First-principles data

When MoCo2B4 [Immm, No. 71] is calculated with r²SCAN, the electronic density of states near the Fermi level (within about 0.2 eV) is 0.255 states/eV per atom.